Computed values

With r²SCAN+rVV10, we obtain for initially clean Ir(100) after adsorption of 6.8 S atoms per nm² (1.18 nm² supercell) a Bader charge state (average net charge) of newly added S attached to 4 Ir of -0.30 e and a mean S-Ir bond length for added S bonded to 4 Ir of 2.387 Å.
With r²SCAN, we obtain for an O atom (bonded to 2 In and 2 Zn; 3.26 Å from the defect) at interstitial H (charge -1; as a hydroxyl; nearest metals Zn at 2.4 Å, In at 2.5 Å, In at 2.5 Å, Ga at 2.7 Å and Ga at 2.7 Å) in amorphous In-Ga-Zn-O (In:Ga:Zn = 2:3:1) (remark: such values missed their lab check; a learned potential made the glass; metals trap two of the electrons, and in HSE06 such forms are almost never as stable as charge +1) a ¹⁷O QCC (C_Q) of -2.06 MHz and a quadrupolar asymmetry parameter ηQ of 0.67.
Calculations on gaseous WO(OOH)F3 with ωB97X-D3(BJ) yield a magnitude of the dipole moment of 2.56 D.
With transition-state theory with Eckart tunneling on r²SCAN-D4//ωB97X-D3(BJ), we obtain for the gas-phase protolysis MoCp2Cl2 + HCOOH → Mo(HCOO)CpCl2 + CpH (remark: the same calculation in ωB97M-V missed its lab check on rates; needs a change of spin, so may be far slower; another path, which needs no crossing of spins, may set the rate) a log10 of the high-pressure-limit rate constant (cm³ molecule⁻¹ s⁻¹) for the triplet pathway at 100 °C of -24.3, a log10 of the high-pressure-limit rate constant (cm³ molecule⁻¹ s⁻¹) for the triplet pathway at 200 °C of -22.3, a log10 of the high-pressure-limit rate constant (cm³ molecule⁻¹ s⁻¹) for the triplet pathway at 300 °C of -20.9 and a log10 of the high-pressure-limit rate constant (cm³ molecule⁻¹ s⁻¹) for the triplet pathway at 400 °C of -19.9.
With LAK on r²SCAN geometries, we obtain for an In atom (bonded to 4 O; 3.60 Å from the defect) at an O vacancy holding one H (charge -1; as H on metal; the missing O was bonded to 3 In and 1 Ga; nearest metals In at 2.1 Å, In at 2.2 Å, Ga at 2.5 Å, In at 2.7 Å and In at 3.6 Å) in a-InGaO (In:Ga = 3:1) (remark: such values missed their lab check, which had only other elements; a learned potential made the glass; it may ionize in a larger cell; metals trap two of the electrons, and in HSE06 such forms are almost never as stable as charge +1) an indium-115 quadrupolar coupling C_Q of 225 MHz.
Calculations on CHOH on Ru(0001) with 1.3 DMBD nm⁻² preadsorbed (1.59 nm² cell, dmbd: 2,3-dimethylbutadiene) with rev-vdW-DF2 (remark: this method missed its lab check on clean surfaces; an adsorbed state may be short-lived; the clean surface's cell may differ in width) yield a shift in adsorption energy vs. the clean surface (positive if weaker) of 0.08 eV.
With HSE06 ΔSCF on r²SCAN+rVV10 geometries, we obtain for a C atom (in C2H6N; bonded to 2 H and N, and to N of the surface) of reacted Sn(NMe2)4 (split into C4H12N2Sn (on Al and N), C2H6N (on Al and N) and C2H6N (on Al)) on bare AlN(10-10) (coverage 0.59 per nm²) (remark: not checked against measurements; other products may be lower) a C 1s BE shift vs. C bonded to 3 H and N in Sn(NMe2)4(g) of 0.78 eV.
With ωB97X-D3(BJ), we obtain for the ligand-exchange pathway from RhCl(PF3)2 + SiH(CH3)3 to RhH(PF3)2 + SiCl(CH3)3 in the gas phase an entropy change at 298 K and 1 bar from the separated reactants to the singlet activated complex of step 2 of 2 of -190.9 J/(mol K) and a zero-point vibrational energy (ZPVE) of the transition state relative to the separated reactants for singlet step 2 of 2 of 2.0 kJ mol⁻¹.
With LDA, we obtain for antipolar o-ZrO2 (Pbca) with 12.5% Sc cation substitution compensated by 3.12% vacancies on the O sublattice (-2% biaxial strain relative to the polar phase's (001) plane, lowest-energy orientation for this phase, one Zr28Sc4O62 SQS cell) (remark: not checked against measurements) a shortest pseudocubic lattice parameter of 4.924 Å, an intermediate axis length of the pseudocubic unit cell of 5.045 Å and a longest edge of the pseudocubic cell of 5.199 Å.
Calculations on an O atom (bonded to 2 Ga and 2 Zn at 1.89 to 2.32 Å) in amorphous In-Ga-Zn oxide (In:Ga:Zn = 1:3:2) (defect-free, quenched sample 6) with LAK on r²SCAN geometries (remark: such values missed their lab check; a learned potential made the glass) yield a ¹⁷O QCC (C_Q) of 3.05 MHz.
Calculations on CH2OH* on Si-terminated ZrSi2(021) (c < a < b) with r²SCAN+rVV10//rev-vdW-DF2 (remark: the same calculation in rev-vdW-DF2 missed its lab check) yield a ΔEf (vs. CH4(g), H2O(g), H2(g)) of 0.29 eV.
Calculations on the reaction cyclo[CH2CH2CH2CH2CH]* → cyclo[CH2CH2CH2CHCH]* + H* on Si-terminated Mo5Si3(110) with RPBE//rev-vdW-DF2 (remark: not checked against measurements) yield a ΔE of reaction with adsorbates at infinite separation of -0.30 eV.
With CCSD(T)//ωB97X-D3(BJ), we obtain for the gas-phase dissociative ionization e⁻ + SbCl3(PMe3) → SbCl2(PMe3) + Cl⁺ + 2 e⁻ (remark: not checked against measurements) a 0 K thermochemical limit for the reaction of 16.19 eV.
With r²SCAN molecular dynamics, we obtain for one impact of a neutral 50 eV Ar atom on GaN(0001) with 0.75 ML Cl (three per four top-layer Ga atoms) (incident along the normal, on a line that passes 1.65 Å from Cl 1.8 Å above the top and 1.91 Å from Cl 1.8 Å above the top, slab at 0 K, at the moment of the greatest force on the projectile) (remark: the total energy wasn't well conserved; one trajectory, not a mean) a projectile kinetic energy of 7.09 eV.
Calculations on the reaction AsH* → As* + H* (decomposition of an adsorbed fragment; the group's H moves to a surface Ge atom that is two bonds from its site) bridging the two atoms of one dimer (Ge and Ge) on otherwise bare Ge(001)-(2×1) (2.56 nm² supercell) with HSE06-D3(BJ)//r²SCAN+rVV10 (remark: r2SCAN+rVV10 missed its lab check on barriers) yield a barrier height of 1.21 eV and a reverse barrier of 0.62 eV.
With HISS, we obtain for Cu incorporated on the Si sublattice (Cu_Si) in sinoite (disilicon dinitride oxide) (M_tot = 2 μ_B at q = -1, M_tot = 1 μ_B at q = -2) (remark: such values missed their lab check) a relaxation energy in charge state -1, from the equilibrium geometry of charge state -2 of 0.74 eV, a Huang-Rhys parameter for charge state -1, from the relaxed geometry of charge state -2 of 11, an effective phonon frequency ħΩ for charge state -1 in the -1/-2 configuration coordinate diagram of 56 meV, a relaxation energy in charge state -2, from the equilibrium geometry of charge state -1 of 0.77 eV, a Huang-Rhys parameter for charge state -2, from the relaxed geometry of charge state -1 of 11 and an effective phonon frequency ħΩ for charge state -2 in the -1/-2 configuration coordinate diagram of 56 meV.
Calculations on interstitial V in amorphous Ru37Ta37N26 (initial guess: largest voids, structure relaxed, mean across sites) with r²SCAN (remark: a learned potential made the glass) yield a net atomic charge of V from Bader analysis, saddle point of the easiest hop of 1.18 e, a Bader atomic volume of V at the saddle point of the lowest-barrier jump of 9.8 Å3, a magnetic moment of V at the saddle point of the lowest-barrier hop of 0.3 Bohr magnetons and a d_min(V–X), X = any atom, at the lowest-energy-barrier saddle point of 1.94 Å.
With HSE06, we obtain for substitutional N on an O site near the amorphous SiO2/amorphous InGaZnO4 interface (1.3 Å deep in the a-InGaZnO4 layer measured from interface 1, bonded to 1 Ga and 2 In) (remark: one site in one model) a total spin magnetic moment (q = +4) of 1 Bohr magnetons, a closest-neighbor bond length of the N atom, to O, charge state +4 of 1.146 Å, an intrinsic atomic orbital charge, N atom, q = +4 of 0.15 e and a largest atomic Hirshfeld spin population, on N, charge state +4 of 0.61 Bohr magnetons.
With HSEsol, we obtain for Os incorporated on the Zn sublattice (Os_Zn) in ZnO (zinc monoxide) (ground-state configuration in each charge state) (remark: not checked against measurements) a V_rel (q = +3, EF = VBM) of 17.0 Å3, a relaxation volume for q = +3, EF at the CBM of 24.0 Å3, a change in formation energy per unit tensile biaxial strain in the (001) plane for charge state +3 with the Fermi level at the valence band maximum of -262 meV/%, a dE_f/dε for uniaxial stress ∥ [100] (ε > 0 in tension, q = +3, EF = E_VBM, min. over orientations) of -73 meV/% and a max. dE_f/dε over orientations (uniaxial stress ∥ [100], tensile ε > 0, q = +3, EF = E_VBM) of -70 meV/%.
With RPBE//r²SCAN+rVV10, we obtain for the etch step HCl(g) → Cl (on 1 Al) + H (on 1 O), with the surface's O-Al and O-Al parted (HCl splitting its H-Cl bond, starting over Al and O) on a-Al2O3 with 7.2 F atoms/nm² (cell area 1.11 nm²) (remark: not checked against measurements; one patch of a glass that a learned potential made; the surface is metastable, as it has a lower form) a reactant adsorption energy (negative if bound) of -0.27 eV.
Calculations on an O atom (bonded to 1 In and 2 Ga; 3.49 Å from the defect) at interstitial H (charge +1; as a hydroxyl; nearest metals Ga at 2.3 Å, Ga at 2.4 Å, Ga at 2.7 Å, Ga at 2.8 Å and In at 2.9 Å) in a-InGaO (In:Ga = 1:1) with r²SCAN (remark: not checked against measurements; a learned potential made the glass; without the cell's charged background, about 0.2 eV higher per unit of positive charge; with the core hole its sign may differ) yield a ΔEB(O 1s, initial state) with respect to the pristine-film O average of 0.49 eV and an O 1s BE shift (initial state only, same atom, defective minus pristine) of 0.13 eV.
With transition-state theory on RPBE with r²SCAN+rVV10's prefactor, we obtain for a single N atom adsorbed on Au(100) (remark: the same calculation in r2SCAN+rVV10 missed its lab check on barriers) an adatom hop rate per path along the easy diffusion direction at 25 °C of 2.4e+08 s⁻¹, an adatom hop rate per path along the easy diffusion direction at 100 °C of 1.9e+09 s⁻¹, an adatom hop rate per path along the easy diffusion direction at 250 °C of 2.2e+10 s⁻¹ and an adatom hop rate per path along the easy diffusion direction at 400 °C of 8.2e+10 s⁻¹.
Calculations on the third intermediate in the aqueous cleavage of the Si-O bond of SiF3-OHf(OH)3 (a cluster model of a silicate of Hf) by F⁻ (3 further explicit waters, etchant at 1 mol/L, associative path; at this point: adduct) with ωB97M-V/SMD//B3LYP-D4 yield a Wiberg bond index of the Si–O bond to the leaving group of 0.45, an IAO partial charge of the central Si of 1.97 e and an IAO charge q(O) of the leaving atom of -0.83 e.
Calculations on an ordered monolayer of the amine C6H7N (R-NH2 → RNH2*, R = phenyl) on unmodified copper (100) (grafting density 5.26 molecules/nm², 2 per simulation cell) with r²SCAN+rVV10 on rev-vdW-DF2 geometries (remark: not checked against measurements) yield a Φ_bare of 4.67 eV.
With r²SCAN + a Boltzmann size-effect model, we obtain for orthorhombic LiRh3 [Imm2] (J ⟂ [10-1] within the (111) surface plane, single crystal, Fuchs-Sondheimer-type diffuse surfaces with p = 0) (remark: not checked against measurements; its bulk resistivity comes from a calculation that missed its lab check) a thin-film resistivity at 295 K and 5 nm thickness of 27.8 micro-ohm cm, a thin-film resistivity at 295 K and 10 nm thickness of 22.8 micro-ohm cm and a thin-film resistivity at 295 K and 20 nm thickness of 20.2 micro-ohm cm.
Calculations on Ta on Hf's site next to Y on Hf's site in HfO2 [Pca21] (charge +1, spin 1/2, about C1 symmetry, nucleus: Y with 8 O at 2.18 to 3.04 Å, part of the defect, 2.37 Å from the atom with the most spin) with r²SCAN on HSE06 geometries (remark: the electron may be partly the host's own; the isotropic part lacks core polarization) yield an isotropic part of the ⁸⁹Y hyperfine tensor of 1.58 MHz and an axial component b of the ⁸⁹Y hyperfine tensor (where A∥ = a + 2b) of -0.52 MHz.
Calculations on the vacancy–S complex (v_C–S_C) in 4H-carborundum (ground-state configuration in each charge state) with DD-r²SCAN (remark: not checked against measurements) yield a relaxation volume in charge state 0 of 8.4 Å3, a slope of the defect formation energy versus biaxial strain in the (001) plane (tensile positive) for charge state 0 of -143 meV/%, a minimum ∂E_form/∂ε over orientations, uniaxial tension along [100] with lateral relaxation, charge state 0 of -181 meV/% and a highest slope of formation energy vs. tensile strain among defect orientations, uniaxial stress along [100], charge 0 of 57 meV/%.
Calculations on one impact of a neutral 35 eV Ar atom on monolayer of WS2 (incident along the normal, aimed at a point 0.1 Å from the highest atom, which is S, on a line that passes 0.10 Å from S at the top and 1.73 Å from W 1.6 Å below the top, slab at 0 K) with PBEsol on r²SCAN geometries (remark: not checked against measurements; one trajectory, not a mean) yield a net energy change of the relaxed slab plus any departed species at rest, relative to the pristine slab and the free projectile of 12.84 eV.
With HSE06//r²SCAN+rVV10, we obtain for pristine rutile GeO2(110) after adsorption of 1.9 HBr/nm² (1.07 nm² supercell) (remark: sensitive to the slab's thickness) an energy of the highest occupied electronic state in the slab's upper half, with the vacuum level at zero of -8.47 eV and a LUMO level of the upper half of the slab relative to vacuum of -4.74 eV.
Calculations on a 2-atom tantalum nucleus on the clean RuAl(110) surface (lowest total energy among the structures sampled, no cluster-surface reaction) with r²SCAN+rVV10 (remark: this method missed its lab check; the program warned about an electronic state; the slab's magnetism may be an artefact) yield an Eb/n relative to isolated adatoms (positive = attractive) of -0.27 eV, a dissociation energy for loss of one atom as an isolated adatom of -0.53 eV, an E_f/atom, referenced to the bulk metal of 1.03 eV and a binding energy per atom relative to free atoms (positive = bound) of 7.28 eV.
With r²SCAN, we obtain for diffusion of the pair of substitutional Cl and a vacancy on Si sites along the coincidence interface of Si-terminated CoSi2(111) with β-Si3N4(0001) (commensurate 4:1 interface supercell, rotated 0°, Si3N4 strained -1.2%/-1.2%) (remark: this method missed its lab check; an idealized interface; depends on the coverage, as the cell is narrow) a migration energy along [-101] of 2.55 eV, a migration energy along [1-21] of 2.55 eV, a minimum migration barrier over directions, relative to the bulk value of 0.61 eV and a migration barrier in the easiest direction minus the bulk's, plus the segregation energy of -0.87 eV.
With RPBE//rev-vdW-DF2, we obtain for PtCl2(CO)2 adsorbed on Si-terminated PtSi(011) (axes b < a < c) precovered with 3.8 CH3 per nm² (supercell area of 1.58 nm²) (remark: the same calculation in rev-vdW-DF2 missed its lab check on clean surfaces; the layer rearranges into a higher form than its reference, and a lower one may exist; an adsorbed state may be short-lived; it may split as it lands) an adsorption energy, with more negative values meaning stronger binding of 1.53 eV.